HSE06 predicts that a film with its surfaces parallel to the (100) planes of BaGaAlTe4 (around 8 Å in thickness, indices relative to the ordered structure's axes) has a calculated smallest direct gap of 2.351 eV.
PBEsol predicts that neutral Ag(Au) (9-fold site) in Au8Ag3Ga2 (space group Cmmm) (supercell size: 26 atoms, reference: pure elements) has a formation energy of 0.22 eV.
vdW-DF-C09 predicts that VW2GeSi5 (010) (space group Fmm2) (film 20.4 angstroms in thickness) has a work function of 4.35 eV.
MACE-MPA-0 (machine-learned potential) predicts that La2Cu4As3P (space group Amm2) has a volume of 18.3 Å³ per atom.
PBEsol predicts that CoNiCu2 (space group R3m) has an elastic constant C12 of 141.2 GPa, an elastic constant C13 of 111.7 GPa, an elastic constant C33 of 351.3 GPa, an elastic constant C44 of 68.74 GPa, a largest spin moment on one atom of 1.653 μB and a Poisson's ratio (Hill average) of 0.316.
r²SCAN predicts that Ga(Ge) in Mo4AlGeC2 (space group P-6m2) (1 out of 4) has a lattice constant a of 3.069 Å, a lattice constant c of 13.04 Å, a mean distance from the doped site to its 6 nearest neighbours of 2.723 Å and a change in volume per atom of -0.109 %.
PBEsol predicts that a neutral Sn-on-Sc antisite (site 2 of 2) in Sc2ZnSnN4 (space group Pm) (32-atom cell, from the pure elements) has a formation energy of 4.22 eV.
r²SCAN predicts that a neutral La vacancy (next to 1 As, 2 S and 3 Se) in La8AsSe4S3 (space group R-3m) (32-atom cell, from the pure elements) has a formation energy of 2.65 eV.
AM05 predicts that TaV2N (001) (space group C2/m) (film 11.3 angstroms in thickness) has a work function of 2.82 eV.
HSE06 predicts that AgIr2Cu21 (space group P2/m) has a density of states within about 0.4 eV of the Fermi level of 0.319 states/eV per atom and an energy of mixing from AgCu7 and IrCu7 in the Pmmm structure of 10.72 meV/atom.
HLE16 gives VSe (space group Cmcm) a largest spin moment on one atom of 2.929 μB.
MS0 predicts that Zn(Al) in Pt4Pd3Al (space group C2/m) (1 out of 4) has a density of states within about 0.4 eV of the Fermi level of 0.920 states/eV per atom.